{"compound": "cubic Li2PdPb", "space_group": "F-43m", "method": "DFT-r2SCAN", "volume [Å³ per atom]": 16.9}
{"compound": "RaNiO3", "space_group": "P63/mmc", "system": "temperature: 300", "method": "Boltzmann equation in PET-MAD, on a structure that the potential relaxed and DFT didn't", "share of the lattice thermal conductivity that is tunnelling between modes at 300 K by the Boltzmann equation in a learned potential [%]": 2, "share of the heat-carrying phonons' scattering that is by four-phonon collisions at 300 K by the Boltzmann equation in a learned potential [%]": 11, "free path beyond which half of the heat is carried at 300 K by the Boltzmann equation in a learned potential [nm]": 25.8}
{"compound": "MnP-type VAs", "method": "DFT-PBEsol", "energy of formation [eV per atom]": -0.56}
{"compound": "CsNbO2F2", "space_group": "Amm2", "method": "r2SCAN+rVV10", "energy of formation [eV per atom]": -3.15}
{"compound": "tetragonal CaTa3H6", "space_group": "P-4m2", "method": "DFT-r2SCAN", "energy of formation [eV per atom]": -0.28}
{"compound": "tetragonal Ca(SCN)2", "space_group": "P-4m2", "method": "DFT-HSE06", "computed band gap [eV]": 4.36}
{"compound": "rhombohedral BaSrTaSbO6", "space_group": "R3", "method": "DFT-HSE06", "computed least direct gap [eV]": 4.11}
{"compound": "CdAlBO4", "space_group": "I-4", "method": "DFT-HSE06", "computed least direct gap [eV]": 5.31}
{"compound": "tetragonal Ba2Sr2Tl", "space_group": "I4/mmm", "method": "DFT-PBEsol", "density [g/cm³]": 4.56, "states at Fermi level [per eV per atom]": 0.86}
{"compound": "hexagonal LiNi4Sn5", "space_group": "P-6m2", "method": "DFT-r2SCAN", "resistivity at 300 K [μΩ cm]": 10.9}
{"compound": "cubic Ti6IrSb", "space_group": "Pm-3", "method": "phonons alone in r2SCAN, at 300 K", "mean free path of electrons at 300 K in r2SCAN [nm]": 1.0}
{"compound": "NaAl(SO4)2", "space_group": "P1", "system": "no spin", "method": "DFT-r2SCAN", "volume [Å³ per atom]": 11.8}